{"formula": "w-aluminum nitride", "case": "Gd substituting for Al, uncharged", "xc": "r2SCAN", "nearest-neighbor Gd–N distance (3 N atoms) [angstrom]": 2.18, "harmonic gadolinium–nitrogen stretch constant for the 3 closest nitrogen atoms [eV/Å²]": 12.2, "4th shortest Gd–N interatomic distance [angstrom]": 2.22, "bond-stretching force constant k between Gd and its 4th closest N atom [eV/Å²]": 9.6}